DFT results

LuWO4 (P-1)
functional: r²SCAN+U+rVV10
calculated least direct gap: 1.55 eV

Ti2Si3(001) surface (#69)
functional: r²SCAN
surface energy: 1.65 J/m2

AgZn2AlTe4 (I-42m)
functional: strained cells' levels (r²SCAN, without spin-orbit coupling)
holes' deformation potential: 1.8 eV

SnS (#62)
functional: AMSET without the carriers' screening of phonons (r²SCAN's bands fitted to HSE06's, with spin-orbit coupling)
share of polar phonons in the pure crystal's scattering of electrons at 600 K: 95 %
ratio of the best axis's peak power factor with electrons at 600 K by AMSET to the worst axis's at that doping: 4.6
peak power factor with electrons at 600 K by AMSET along the best axis: 39.4 μW/(cm K²)
conductivity with 10¹⁹ electrons per cm³ at 600 K by AMSET: 142 S/cm
mobility with 10¹⁹ electrons per cm³ at 600 K by AMSET: 88 cm²/(V s)